Computed values

At the HISS level, V_O with 2 added H near the a-Al$_{2}$O$_{3}$/a-In$_{3}$GaZn$_{2}$O$_{8}$ interface (at a depth of 5.2 Å in amorphous Al$_{2}$O$_{3}$ from interface 1) (remark: one site in one model; a nearby site is lower; a lower state of another sort isn't counted; a lower structure may be missing; the passivant doesn't stay bonded at the defect; not checked against measurements) shows a binding energy (positive if bound) relative to 2 free H atoms (Fermi level at the VBM of amorphous In3GaZn2O8) of 9.84 eV and a binding energy (positive if bound) relative to 2 free H atoms (Fermi level at mid-gap of amorphous In3GaZn2O8) of 6.66 eV.
At the RPBE level, Ir(111) with Mo in a quarter of its top layer (remark: the added element's arrangement is assumed) shows a work function of 5.20 eV.
At the DFT (PBEsol) level, a (100) superlattice of rutile TiO2 and GeO2 (1 and 1 cation planes in turn, stress-free, space group Cmmm) (remark: not checked against measurements) shows a lowest zone-center optical phonon (12-atom cell, no LO-TO splitting) of 96 cm-1 and a highest zone-center optical phonon (12-atom cell, no LO-TO splitting) of 798 cm-1.
At the HSE06 hybrid DFT level, an O vacancy (charge +1; the missing O was bonded to 1 In and 2 Zn; nearest metals In at 1.7 Å, Zn at 2.1 Å, Zn at 2.7 Å, In at 3.6 Å and In at 3.6 Å) in amorphous In-Zn-O with In:Zn = 5:1 (remark: not checked against measurements; a learned potential made the glass) shows an energy relative to the mean of the two neighbouring charge states (positive if this form is never stable) of 0.37 eV.
According to TASK on r²SCAN geometries, the (111) CTB in Si [Fd$\bar{3}$m, no. 227] (in-plane biaxial strain of +2% (positive = tensile), periodic array with 34 Å spacing) (remark: not checked against measurements; a shift away from the gap comes only from the repetition) has a theoretical band gap narrowing of -0.027 eV, a valence band edge relative to the perfect crystal's of -0.006 eV and a conduction band edge relative to the perfect crystal's of 0.021 eV.
According to r²SCAN+rVV10, one NH3 molecule in amorphous SiBCN with 8 at.% H (Si$_{28}$B$_{24}$N$_{54}$C$_{8}$H$_{10}$ model) (at rest in the lowest-energy site of one cell, centered 1.83 Å from the nearest atom of the pristine glass, shortest contact N–Si 1.88 Å) (remark: the glass is a bond-switching model; bonds of the glass change; for the intact gas, which may also react with the glass; counted from a lower form of the glass) has a Bader charge of the molecule of 0.01 e, a longest bond length in the molecule of 1.053 Å, a largest displacement of an atom of the glass of 1.43 Å and a strain energy of the glass of 0.51 eV.
According to binary-encounter-Bethe (BEB) theory on Hartree-Fock orbitals with an ωB97M-V threshold, gaseous Mo(CO)4(PH3) (name: tetracarbonyl(phosphine)molybdenum) (remark: not checked against measurements; Hartree-Fock's electronic state may differ from DFT's) has an electron-impact ionization rate coefficient (Maxwellian electrons, kT = 2 eV) of 1.4e-15 m³/s, an electron-impact ionization rate coefficient (Maxwellian electrons, kT = 3 eV) of 7.2e-15 m³/s, an electron-impact ionization rate coefficient (Maxwellian electrons, kT = 5 eV) of 3.4e-14 m³/s and an electron-impact ionization rate coefficient (Maxwellian electrons, kT = 10 eV) of 1.5e-13 m³/s.
At the HSE06 on r²SCAN geometries level, an In atom (neighbours O at 2.12, 2.15, 2.17, 2.20 and 2.24 Å; nearest metal Ga at 2.96 Å; 2.19 Å from the defect) at an O vacancy (charge +1; the missing O was bonded to 2 In and 2 Zn; nearest metals Zn at 1.8 Å, Zn at 1.9 Å, In at 2.2 Å, In at 2.6 Å and Ga at 3.3 Å) in amorphous In-Ga-Zn oxide (In:Ga:Zn = 2:1:2) (remark: not checked against measurements; a learned potential made the glass; it may ionize in a larger cell; this method's Ga and In couplings were 30 to 70% too small in two measured radicals; the isotropic part lacks core polarization; this form is never the stable one in HSE06) shows an isotropic ¹¹⁵In hyperfine coupling of 296 MHz, a principal ¹¹⁵In hyperfine value (smallest in size) of 277 MHz, a principal ¹¹⁵In hyperfine value (middle in size) of 280 MHz and a principal ¹¹⁵In hyperfine value (largest in size) of 331 MHz.
At the LDA on r²SCAN+rVV10 geometries level, the Y_Hf–V_O defect pair at a 90° head-to-tail domain wall on the (011) plane of ferroelectric HfO$_{2}$ (Pca21) (a twin that exchanges b and c, by the operation (a,c,b), charge +1, defect at (0, 0, 0) and (0.25, -0.25, -0.25) of the non-polar parent's cell, 3-fold O site, one defect per 74 Å² of wall) (remark: not checked against measurements; the periodic cell distorts the wall's potential step; uncorrected for its images' field, which can attract the wall) shows a size of its energy difference between the two domains of 0.000 eV.
According to rev-vdW-DF2, Mo(OH)/Mo(110) has a shortest bond from adsorbate Mo to surface Mo of 2.40 Å, a shortest bond from adsorbate O to surface Mo of 2.18 Å, a Mo-O bond length within the adsorbate of 2.08 Å and a O-H bond length within the adsorbate of 0.97 Å.
According to r²SCAN+rVV10, one triplet O2 molecule in amorphous HfSiO4 (at one cell's lowest site, centred 2.92 Å from the nearest atom of the undisturbed glass, closest contact O to O 2.89 Å, at rest) (remark: a learned potential made the glass; the search can miss sites where the gas takes an electron or reacts) has a harmonic wavenumber of the guest with the glass held still (highest mode) of 1630 cm-1, a harmonic wavenumber of the guest with the glass held still (2nd highest mode) of 130 cm-1, a harmonic wavenumber of the guest with the glass held still (3rd highest mode) of 110 cm-1, a harmonic wavenumber of the guest with the glass held still (4th highest mode) of 90 cm-1, a harmonic wavenumber of the guest with the glass held still (5th highest mode) of 80 cm-1 and a harmonic wavenumber of the guest with the glass held still (6th highest mode) of 50 cm-1.
According to DD-RSH-CAM, interstitial Ag in HfO2 [Pca21] (remark: the guest may have taken a host atom's site; this charge state isn't settled) has a distance from the Ag atom to its nearest neighbour, O (charge -2) of 2.33 Å.
At the RPA+rSE@PBEsol//r²SCAN+rVV10 level, SiMe3Cl adsorbed on amorphous SiO2 with 4.1 OH per nm² (coverage 0.69 per nm², intact) (remark: not checked against measurements; one small patch, and a learned potential made the glass; the surface is metastable, as it has a lower form) shows an adsorption energy (negative if bound) of -0.78 eV.
According to optB88-vdW//rev-vdW-DF2, the reaction RhH(CO)* → RhH* + CO* on Rh(111) (remark: this method puts whole depositions too far uphill) has a reaction energy (each species adsorbed separately) of 0.10 eV.
At the r²SCAN with semicore states level, a Ga atom (bonded to 4 O at 1.83 to 1.93 Å) in amorphous indium gallium zinc oxide with an atomic ratio of In:Ga:Zn = 2:2:1 (quenched structure 1, no defects) (remark: such values missed their lab check; a learned potential made the glass) shows a quadrupole coupling C_Q of ⁷¹Ga of 22.1 MHz.
According to r2SCAN meta-GGA, an O atom (bonded to 1 In and 2 Zn; 3.43 Å from the defect) at an O vacancy (charge 0; the missing O was bonded to 1 In, 1 Ga and 1 Zn; nearest metals In at 1.5 Å, Zn at 1.7 Å, Ga at 2.7 Å, Zn at 2.9 Å and Zn at 3.5 Å) in amorphous InGaZnO4 of low density (4.75 g/cm³) (remark: such values missed their lab check; a learned potential made the glass; includes a lasting rearrangement of the glass; the sign means little, as η is near 1) has a quadrupole coupling C_Q of ¹⁷O of 4.73 MHz and a field-gradient asymmetry η of 0.94.
At the PBE0-D3(BJ)//ωB97X-D3(BJ) level, gaseous InF(NH2)2 (name: diamidofluoroindium) (remark: not checked against measurements) shows a vertical ionization energy of 9.52 eV, an adiabatic ionization energy of 8.92 eV, an adiabatic electron affinity of 1.00 eV and an anion vertical detachment energy of 2.02 eV.
According to r²SCAN on r²SCAN+rVV10 geometries, a Zn atom (in CH3Zn; bonded to C, and to 2 Si and 2 Ni of the surface) of reacted ZnMe2 (split into CH3Zn (on Ni and Si) and CH3 (on Si)) on bare NiSi(010), in the setting Pnma, whose b is the shortest axis (coverage 0.89 per nm²) (remark: the thin slab distorts; the surface is metastable, as it has a lower form; other products may be lower) has a Bader charge of Zn (ground state) of 0.47 e, a Bader charge of Zn (with the core hole, counting its charge) of 0.76 e and an adsorbate's gain of Bader electrons with the core hole (which overstates the charge transfer) of 0.75.
According to scalar-relativistic Hartree-Fock, an isolated pair of neutral Sc and Nb atoms (lowest electronic state found, relative to the separate atoms) (remark: not checked against measurements) has an interaction energy (0.6 Å apart) of 869.2 eV, an interaction energy (0.7 Å apart) of 524.9 eV, an interaction energy (0.8 Å apart) of 317.1 eV, an interaction energy (0.9 Å apart) of 194.4 eV, an interaction energy (1 Å apart) of 124.6 eV and an interaction energy (1.1 Å apart) of 80.93 eV.
According to r²SCAN on HSE06 geometries, the aluminum–carbon complex (Al$_{Si}$–C$_{i}$) in 4H-SiC (4H, Si(k) site, q = 0, S = 1/2, approx. Cs symmetry) has a net spin on all the Al atoms of 0.00 electrons, a net spin on all the C atoms of 0.77 electrons and a net spin on all the Si atoms of 0.23 electrons.
According to r²SCAN-D4//ωB97X-D3(BJ), the gas-phase dissociative ionization e⁻ + In(OiPr) → In⁺ + OiPr + 2 e⁻ (remark: not checked against measurements) has a thermochemical threshold energy at 0 K of 9.28 eV.
According to r²SCAN + Landauer transport, cobalt on the Al sublattice at the Σ3 (111)[1$\bar{1}$0] symmetric tilt grain boundary in RuAl with the CsCl structure (number of solute atoms per unit GB area = 3.24 nm⁻²) (remark: this method missed its lab check on pure metals' clean boundaries; what a magnetic solute adds depends strongly on the functional; the functionals differ on the solute's moment; may not be converged) has a specific resistance of one spin channel alone (spin up) of 4.39 fΩ m² and a specific resistance of one spin channel alone (spin down) of 3.94 fΩ m².
At the RPBE//r²SCAN+rVV10 level, the etch step *GeF2 + HF(g) → *GeF2-F + H (on 1 O) (HF splitting its H-F bond) on fluorinated rutile GeO2(110), with 5.6 terminal F and 5.6 bridging F per nm² (at a site with one Ge that starts bonded to O at 1.84, O at 1.84, O at 1.86, O at 1.86, F at 1.92 and F at 1.92 Å, 1.07 nm² cell) (remark: not checked against measurements; other bonds change too; sensitive to the slab's thickness; the product isn't quite the equation's) shows a reaction energy (from the separated reactants to the product) of 2.11 eV.
At the transition-state theory on optB88-vdW//r²SCAN+rVV10 level, the reaction N-H* + Si3H8 → N-SiH(SiH3)2* + H2 on amorphous Si2N2O with 1.7 NH2, 3.4 OH and 3.4 NH per nm² (1.18 nm² cell, gas at 10 Pa) (remark: r2SCAN+rVV10 missed its lab check on sticking probabilities; its edge-sharing tetrahedra may be unusually reactive; one patch of a glass that a learned potential made; the slab has a lower form; with estimated vibrations) shows a log10 of the rate constant of the reaction from the adsorbed state in s⁻¹ (250 °C) of -3.9.
According to HSE06+rVV10 on r²SCAN+rVV10 geometries, one W atom on a free-standing 1H-MoSe$_{2}$ sheet with a MoSe3 vacancy complex cut from the top side, three Se neighbours of the missing Mo being absent (adsorbed from above, 77-atom sheet supercell) has a highest filled level relative to the vacuum (on the atom's side) of -5.70 eV and a lowest empty level relative to the vacuum (on the atom's side) of -4.62 eV.
At the r²SCAN-D4//ωB97X-D3(BJ) level, gaseous NbI2 (name: niobium diiodide) (remark: not checked against measurements) shows a vertical ionization energy of 8.00 eV, an adiabatic ionization energy of 7.55 eV and an adiabatic electron affinity of 1.99 eV.
According to PBE0-D3(BJ)/SMD//B3LYP-D4, the aqueous reaction HF + Ge(OH)3(NHGe(OH)3) → Ge(OH)3(NH2) + GeF(OH)3 (undissociated molecules at 1 mol/L in pure water, no explicit solvent) (remark: checked against only a few measurements; the continuum hydrates HF too weakly) has a Gibbs energy of reaction at 25 °C of -40.9 kJ/mol.
According to ωB97M-V//ωB97X-D3(BJ), the gas-phase dissociative electron attachment e⁻ + Si(NH2)(NMe2)2 → Si(NH2)(NMe2) + NMe2⁻ (remark: not checked against measurements) has a thermochemical threshold energy at 0 K of 1.25 eV.
According to r²SCAN+rVV10, the reaction GaCH3(g) → GaCH3* (adsorption of a growth species) on clean Si(001)-2×1, with its top layer of Ge (A$_{cell}$ = 2.36 nm²) has a shortest bond from the adsorbed Ga to the surface's Ge of 2.45 Å, a shortest bond from the adsorbed Ga to the surface's Si of 2.89 Å, a Hirshfeld charge of the adsorbed Ga atom of 0.27 e and a Hirshfeld charge of the adsorbed C atom of -0.22 e.
According to r2SCAN meta-GGA, H interstitial in amorphous In-Ga-Zn-O (In:Ga:Zn = 3:1:2) (E$_{F}$ at CBM, ½H$_{2}$ as reference state, 168-atom structure no. 7) (remark: a learned potential made the glass; the activation energy is too high, to judge by measurements) has a lowest formation energy plus long-range migration barrier (charge +1) of 0.04 eV.
At the r²SCAN+rVV10 level, SiH3(NEt2) adsorbed on amorphous Al2O3 with 7.2 OH per nm² (associative (non-dissociative) adsorption at 0.90 nm⁻²) (remark: one small patch, and a learned potential made the glass; the surface is metastable, as it has a lower form) shows a net Bader charge on the adsorbate of 0.02 e and a vacuum level shift on adsorption of -0.64 eV.
At the RPBE//rev-vdW-DF2 level, *CH$_{3}$O → *HCHO + *H on t-WSi$_{2}$(112) (tetragonal phase, Si-terminated) (remark: not checked against measurements) shows a reaction energy (each species adsorbed separately) of 0.43 eV.